Calculated properties

Ca$_2$ZnC$_3$N$_6$ (space group C2/m), at 16 GPa
functional: HISS+SOC
calculated E$_g$^dir: 5.774 eV

Ag2SnCl6 (space group R-3)
functional: r2SCAN+SOC
calculated E$_g$^dir: 2.257 eV

Hf$_2$ZrSnSe$_8$ (space group P3m1), +3.6% [11-20]/[0001] shear strain
functional: HSE06+D3(BJ)
calculated E$_g$^dir: 1.702 eV

CdZn$_2$S$_2$Se (space group I-4m2), at 1 GPa
functional: PBEsol+D3(BJ)
calculated E$_g$^dir: 1.224 eV

RaS (space group Fm-3m)
functional: HSE06
calculated E$_g$^dir: 3.370 eV

Sc$_4$Se$_3$SCl$_4$ (space group Fmm2), ε$_{biax}$ = -2% in the (001) plane
functional: DD-RSH-CAM
calculated E$_g$^dir: 2.946 eV

Zn$_6$Se$_5$O (space group Pm), at the lattice parameters of Zn$_6$S$_5$O
functional: HSE06
calculated E$_g$^dir: 1.235 eV

zinc-blende BeS
functional: QSGW
calculated E$_g$^dir: 7.746 eV

Ga3AlPAs3 (space group Pmm2), +0.5% biaxial strain in the (001) plane
functional: LDA
calculated E$_g$^dir: 1.004 eV

wurtz-stannite ZnAg$_2$SiS$_4$
functional: HSE06
calculated E$_g$^dir: 2.585 eV
expt.: ZnAg2SiS4 (monoclinic, Pc): band gap = 3.28 eV (direct)

In$_2$GaAlAs$_4$ (space group Cm), at the lattice parameters of In$_2$GaAlSb$_4$
functional: MVS
calculated E$_g$^dir: 0.335 eV

In$_6$NP$_4$As (space group R3), ε$_{biax}$ = -2% in the (0001) plane
functional: r2SCAN0
calculated E$_g$^dir: 1.391 eV

Rb$_2$ThPbSeS$_3$ (space group Pm), at the lattice parameters of K$_2$ThPbSeS$_3$
functional: HSE06
calculated E$_g$^dir: 2.711 eV

chalcopyrite CuGaSe2 (space group I-42d), at 0.5 GPa
functional: r2SCAN0
calculated E$_g$^dir: 2.260 eV
expt.: CuGaSe2 (I-42d) at ambient pressure: band gap = 1.68 eV (bulk)

Ba4Mg2BiAsSb2 (space group Pm)
functional: MS0
calculated E$_g$^dir: 0.913 eV

HfSeH2 (space group R3m), -2.25% biaxial strain in the (0001) plane, other dimensions held
functional: DD-r2SCANH
calculated E$_g$^dir: 1.259 eV